r2SCAN+rVV10 run on FeZr6Br12(10-10) in R-3 finished: electron work function = 3.6 eV
r2SCAN run on ScCu(111) in Cmcm finished: electron work function = 3.6 eV
r2SCAN run on EuSc4O6(001) in Cmcm finished: electron work function = 3.0 eV
r2SCAN+rVV10 run on niobium arsenide(110) in I41md finished: electron work function = 4.0 eV
r2SCAN+rVV10 run on Ta6RhSe2(001) in I4/mmm finished: electron work function = 3.9 eV
r2SCAN run on Al2GeC(10-10) in P63/mmc finished: electron work function = 3.8 eV
r2SCAN run on TiRu4Al5(100) in Cmmm finished: electron work function = 3.3 eV
r2SCAN run on Ti2Si in Immm, (150) surface finished: electron work function = 4.0 eV
r2SCAN run on HfTiTaC2N(10-10) in P63mc finished: electron work function = 3.5 eV
r2SCAN+rVV10 run on cubic BaNbO3(100) finished: electron work function = 2.0 eV
r2SCAN+rVV10 run on skutterudite Sn3Ir2Se3(10-11) in R-3 finished: electron work function = 4.6 eV
r2SCAN run on V2AlB8(001) in C2/m finished: electron work function = 4.9 eV
r2SCAN run on Ni2Pt3(001) in I4/mmm finished: electron work function = 5.5 eV
r2SCAN run on CoGa2Al6(0001) in P-62m, non-spin-polarized finished: electron work function = 4.2 eV
r2SCAN+rVV10 run on InTe3 in Cmcm, (010) surface finished: electron work function = 4.9 eV
r2SCAN run on ordered TiOs2Sn0.5Ge0.5(112) in P4/mmm finished: electron work function = 4.5 eV
r2SCAN run on B20 PdAl(100) finished: electron work function = 4.4 eV
r2SCAN run on Rb4Nb12O19(001) in I4/mmm finished: electron work function = 1.4 eV
r2SCAN run on Sc2TiC2(01-13) in P-3m1 finished: electron work function = 3.4 eV
r2SCAN+rVV10 run on Hf2CI2 in P21/m, (100) surface finished: electron work function = 3.9 eV
r2SCAN run on titanium(III) oxide(011) in Immm finished: electron work function = 3.4 eV; vs experiment: Ti2O3 (R-3c): work function 3.9 eV (single crystal, (10-12) face, UHV cleaved)
r2SCAN run on A15 Mo3Ge(111) finished: electron work function = 4.1 eV
PBEsol run on TaNi2Be(11-21) in P63/mmc, non-spin-polarized finished: electron work function = 4.6 eV
r2SCAN run on Sc2InN(10-12) in P63/mmc finished: electron work function = 3.2 eV